Within r²SCAN+D4, orthorhombic P4O6 (phosphorus(III) oxide) (Cmcm) is found to have a net spin moment of 0.00 μB per atom. Within r2SCAN, monoclinic Fe4SiP3 (Pm) is found to have a net spin moment of 0.00 μB per atom. Within r2SCAN, RhSbS (P213) is found to have a net spin moment of 0.00 μB per atom. Within PBE, hexagonal Ca3Pu2As3 (P6_3/mcm) is found to have a net spin moment of 1.61 μB per atom. monoclinic Li2NiO3 (C2/m) was studied in r2SCAN, where its net spin moment equals 0.00 μB per atom. cubic Li4CoCu7Si4 (P-43m) was studied in r2SCAN, where its net spin moment equals 0.00 μB per atom. tetragonal Pd2Tl2Pb13 (I4/m) was studied in r2SCAN, where its net spin moment equals 0.00 μB per atom. Within r2SCAN, tetragonal Y4Rh7Ge6 (I4/mmm) is found to have a net spin moment of 0.00 μB per atom. Within PBE, tetragonal Cr3CoPt4 (P4/mmm) is found to have a net spin moment of 0.00 μB per atom. Within r2SCAN, monoclinic Yb2Ta2WGe4 (P2_1/c) is found to have a net spin moment of 0.00 μB per atom. Within r2SCAN, ZrIr4Be (I4/mmm) is found to have a net spin moment of 0.00 μB per atom. tetragonal Li2Dy2O(PO4)2 (I-42m) was studied in r2SCAN (remark: 4f moments left out), where its net spin moment equals 0.00 μB per atom. orthorhombic CoTiF8 (Imm2) was studied in r²SCAN+U (remark: the magnetic order is undecided), where its net spin moment equals 0.10 μB per atom. Within r2SCAN, orthorhombic CsLiTe (Cmce) is found to have a net spin moment of 0.00 μB per atom. Within r²SCAN+U, orthorhombic NiAlO2(OH) (Cmc2_1) is found to have a net spin moment of 0.00 μB per atom. Within r²SCAN+rVV10, monoclinic (H3O)UO2(PO4) (P2_1) is found to have a net spin moment of 0.00 μB per atom. Within r2SCAN, tetragonal Ag2FeSnS4 (I-4) is found to have a net spin moment of 0.00 μB per atom. Within r2SCAN, rhombohedral LaMn2AcO6 (R32) is found to have a net spin moment of 0.80 μB per atom. Within r2SCAN, cubic BaRh4As12 (Im-3) is found to have a net spin moment of 0.00 μB per atom. Within HSE06+D3, Ag2TiSe3 (Cmm2) is found to have a net spin moment of 0.00 μB per atom. AgFeF5 (P-1) was studied in r2SCAN, where its net spin moment equals 0.00 μB per atom. trigonal Ag2UCl6 (P321) was studied in r²SCAN+rVV10, where its net spin moment equals 0.00 μB per atom. Within PBE, monoclinic NiZrTa2O8 (P2) is found to have a net spin moment of 0.00 μB per atom. La2O(CN2)2 (C2/c) was studied in PBE, where its net spin moment equals 0.00 μB per atom.